## Ce2(CN2)N2 (space group P-3m1, trigonal)
r2SCAN results
root-mean-square displacement of cerium along the c axis at 298 K: 0.067 angstrom
298 K rms displacement ⟨u_⊥c²⟩^(1/2) of cerium atoms: 0.070 angstrom
root-mean-square displacement of carbon along the c axis at 298 K: 0.080 angstrom
298 K rms displacement ⟨u_⊥c²⟩^(1/2) of carbon atoms: 0.096 angstrom
root-mean-square displacement of nitrogen along the c axis at 298 K: 0.084 angstrom
298 K rms displacement ⟨u_⊥c²⟩^(1/2) of nitrogen atoms: 0.103 angstrom

## perovskite SrHfS3 (space group Pnma)
r2SCAN results
root-mean-square displacement of sulfur atoms along a at 298 K: 0.095 angstrom
b-axis RMS displacement of S at 298 K: 0.096 angstrom
root-mean-square displacement of sulfur along the c axis at 298 K: 0.098 angstrom